Calculated properties

Calculations on RbLiMn2P2 (rubidium lithium manganese phosphide) (P4/nmm) (element: Mn) with r2SCAN+U+V yield a mean U_LR (r2SCAN) of 5.08 eV and an average intersite interaction V with the ligands from r2SCAN linear-response theory of 0.21 eV.